We ran DFT-r2SCAN on a neutral Ga-on-As antisite (site 2 of 3) in Ga8PAs7 [Fmm2] (32-atom cell) and found that its mean radial shift ⟨Δr⟩ of the defect's first neighbours (negative if inward) is -0.011 Å and its maximum atomic displacement in the host lattice is 0.033 Å. When the (110) surface of SrPbSe2 [P4/mmm] (15.4 Å film) is calculated with DFT-HSE06, the calculated smallest direct gap is 1.425 eV. We ran DFT-PBEsol on the neutral point defect Va_Pd in Sr-Pd-Au-Ga compound SrPdAuGa2 [No. 67] (30-atom supercell) and found that its density of states within about 0.4 eV of the Fermi energy is 0.468 states/eV per atom. We ran mBEEF on NaMg7C12 [P-1] (far pair) (remark: doubtful: it includes the strain energy of another functional's geometry) and found that its pair interaction energy E_int (negative values indicate attraction) is -0.196 eV. When the Ta-W compound TaW2 [No. 12] is calculated with N12 (remark: doubtful: it includes the strain energy of another functional's geometry), the ΔEf is -0.09 eV per atom. When the Ag-Au-Cu-Ga compound AgAuCu12Ga2 [No. 44] is calculated with DFT-PBEsol, the density of states within about 0.4 eV of the Fermi energy is 0.281 states/eV per atom and the excess enthalpy over a mechanical mixture of P-6m2 AuCu6Ga and P-6m2 AgCu6Ga is -0.045 meV atom⁻¹. When Ac1 Cs1 S1 Se1 [No. 160] is calculated with DFT-r2SCAN, the average electron effective mass is 0.58 m_0. When the neutral point defect H_i in Ca-Mg-Au-Al compound Ca2MgAu3Al4 [No. 115] (30-atom supercell) is calculated with r2SCAN+D3(BJ), the density of states within about 0.4 eV of the Fermi energy is 0.434 states/eV per atom. We ran DFT-r2SCAN on O1 S1 Sc2 Zr6 [No. 225] and found that its ΔEf is -0.97 eV per atom. We ran DFT-r2SCAN on the (010) surface of MoInO4 [Cmmm] (13.6 Å film) and found that its largest on-site spin moment is 0.682 μ_B. We ran DFT-r2SCAN on the point defect Ta_Zr in hafnium zirconium titanium silicide (HfZr2TiSi8) [No. 38] (16.7% Ta substitution) and found that its density of states within about 0.4 eV of the Fermi energy is 0.291 states/eV per atom. We ran DFT-HSE06 on the (100) surface of Rb2CdSnTe4 [I-42m] (8.8 Å film) and found that its ⟨dNN⟩ is 3.013 Å, its film thickness measured between the outermost atomic centers is 7.619 Å and its minimum distance between any two atoms is 2.753 Å. When the point defect Mn_Cr in Cr-Ni-Sn compound CrNi6Sn [No. 123] (on 1 of 4 sublattice sites) is calculated with DFT-r2SCAN (remark: doubtful: the cells may be in different spin or electronic states, so their differences needn't come from the stated change), the lattice parameter a is 3.633 Å, the unit-cell edge length c is 7.177 Å, the average bond length at the dopant site (12 nearest neighbors) is 2.524 Å and the relative change in mean atomic volume is 0.880 %. We ran DFT-HSE06 on the point defect Lu_La in pyrochlore-type La2Zr2O7 (on 1 of 8 sublattice sites) and found that its calculated max. energy gap near EF is 5.564 eV and its calculated gap between the highest occupied and lowest unoccupied levels is 5.564 eV. We ran PET-OMat-S (machine-learned potential) on a neutral Ru vacancy (next to 2 Co, 2 Nb, 4 Ru and 6 Ti) in Ti3NbRu3Co [Amm2] (32-atom cell, from the pure elements) and found that its defect formation enthalpy ΔHf is 1.99 eV. When the point defect Cd_Zn in defect chalcopyrite ZnGa2Se4 (on 1 of 5 sublattice sites) is calculated with DFT-PBEsol, the energy of substitution is 0.23 eV. We ran r2SCAN+rVV10 on the (110) facet of Ge3 Ni2 O8 [No. 12] (thickness t = 4.9 Å) and found that its E_vac − E_CBM is 4.85 eV. We ran DFT (LDA) on a sheet of tantalum vanadium telluride (TaV3Te8) [No. 166] (2 monolayers) and found that its density of states within about 0.2 eV of the Fermi energy is 0.393 states/eV per atom, its spin polarization near the Fermi level is 3.40 % and its largest on-site spin moment is 1.359 μ_B. We ran DFT-HSE06 on the neutral point defect Se_Ag (site 2 of 2) in potassium silver titanium selenide (K2Ag2TiSe4) [No. 21] (36-atom supercell, referenced to the pure elements) (remark: doubtful: it includes the strain energy of another functional's geometry) and found that its defect formation enthalpy ΔHf is 2.34 eV. We ran PBEsol+DMFT on the (101) facet of calcium cobalt antimonide (CaCoSb2) [No. 129] (thickness t = 7.8 Å) and found that its long-time d-shell moment in the paramagnet (maximum over sites) is 0.824 μ_B, its largest equal-time local magnetic moment of any d shell is 1.592 μ_B and its quasiparticle mass enhancement 1/Z is 2.006. We ran DFT-HSE06 on the (0001) facet of Ta [No. 194] (thickness t = 13.7 Å) and found that its density of states within about 0.2 eV of the Fermi energy is 0.615 states/eV per atom. When the point defect Re_W in W-Cr-Mn compound WCrMn4 [No. 216] (on 1 of 4 sublattice sites) is calculated with AM05, the density of states within about 0.4 eV of the Fermi energy is 1.310 states/eV per atom. When Ti substituting for Cr in TaCrB4 [P6/mmm] (1 in 4) is calculated with PBEsol+DMFT, the long-time d-shell moment in the paramagnet (maximum over sites) is 0.956 μ_B and the largest equal-time local magnetic moment of any d shell is 2.118 μ_B. When the (11-20) facet of Ag-Cu-Al compound AgCuAl3 [No. 164] (thickness t = 8.4 Å) is calculated with DFT-r2SCAN, the density of states within about 0.2 eV of the Fermi energy is 0.317 states/eV per atom.